Simulation summary

With r2SCAN meta-GGA, we obtain for Mg$_{6}$NiBi$_{2}$ (#189) a mean Bader basin volume (Mg) of 8.1 Å³, a mean Bader basin volume (Ni) of 50.6 Å³ and a mean Bader basin volume (Bi) of 51.4 Å³.

With r2SCAN meta-GGA, we obtain for Hf$_{2}$Pt$_{3}$Au (#99) an interband ε2 (3 eV) of 15 and an interband ε2 (5 eV) of 17.

Calculations on MnIrSi (#62) with r2SCAN meta-GGA yield a log moment slope with log volume of 0.58 and a hydrostatic bulk modulus of 175 GPa.

Calculations on Sc$_{2}$NiPd$_{5}$ (#55) with r2SCAN meta-GGA yield a mean Bader basin volume (Sc) of 9.8 Å³, a mean Bader basin volume (Ni) of 13.3 Å³ and a mean Bader basin volume (Pd) of 17.7 Å³.

Calculations on Na$_{2}$ErBiS$_{4}$ (#10) with r2SCAN meta-GGA yield a nearest neighbours (Er–S) of 2.73 Å, a nearest neighbours (Bi–S) of 2.81 Å and a nearest neighbours (Na–S) of 2.88 Å.

Calculations on Mg$_{2}$PtCu (#123) with r2SCAN meta-GGA yield an interband ε2 (3 eV) of 7.0 and an interband ε2 (5 eV) of 3.8.

Calculations on K$_{3}$PdSc$_{2}$O$_{6}$ (#12) with r2SCAN meta-GGA yield an electron density of states mass of 15 m_e, an effective density of conduction states at 300 K of 1.4e+21 per cm³, a distance to the next conduction band of its spin of 0.00 eV, a hole mass of 24 m_e, a hole density of states mass of 13 m_e and an effective density of valence states at 300 K of 1.2e+21 per cm³.

Calculations on Ce$_{2}$Os$_{2}$Si$_{2}$C (#12) with r2SCAN meta-GGA yield a states at Fermi level with spin-orbit coupling of 0.45 per eV per atom.

With r2SCAN shifted to the HSE06 gap, we obtain for RbNa(O$_{2}$)$_{2}$ (#2) a refractive index at 589 nm (at 42° from a) of 1.66, a refractive index at 589 nm (at 30° from c) of 1.73 and a refractive index at 589 nm (at 46° from b) of 2.15.

With r2SCAN meta-GGA, we obtain for Sm$_{3}$Ru (#62) a colour CIELAB (L*) of 79, a colour CIELAB (a*) of -1, a colour CIELAB (b*) of -2 and a colour CIELAB (C*) of 3.

Calculations on SrPt5As2 (Immm) with r2SCAN meta-GGA yield an absorption of a small sphere in water (400 to 700 nm) of 18 μm²/μm³ and an absorption of a small sphere in water (700 to 1350 nm) of 6.6 μm²/μm³.

Calculations on Pd8SnBi2 (Immm) with r2SCAN meta-GGA yield a formation energy of -0.32 eV per atom.